First-principles data

[r2SCAN] triclinic Ge3SbO4F3 (P1) (remark: doubtful: it includes the strain energy of another functional's geometry): formation energy = -1.61 eV atom⁻¹
[WC] rhombohedral KInF3 (potassium indium fluoride) (R3): formation energy = -2.57 eV atom⁻¹
[r²SCAN-L] Ti2PdSb3 (P-4m2): formation energy = -0.39 eV atom⁻¹
[r²SCAN+D3(BJ)] tetragonal V-Pd-In compound VPd6In (P4/mmm): formation energy = -0.41 eV atom⁻¹
[r2SCAN] tetragonal V-Pd-Li compound V2PdLi (P4/mmm): formation energy = 0.09 eV atom⁻¹
[vdW-DF-cx] orthorhombic TlNa4Cl5 (thallium sodium chloride) (Immm): formation energy = -1.89 eV atom⁻¹
[PET-OMAD-S (machine-learned potential)] tetragonal Zr-Nb-Ga compound ZrNbGa (I4/mmm): formation energy = -0.45 eV atom⁻¹
[PBEsol+D3(BJ)] tetragonal LiGaSe2 (lithium gallium selenide) (P-4m2): formation energy = -0.84 eV atom⁻¹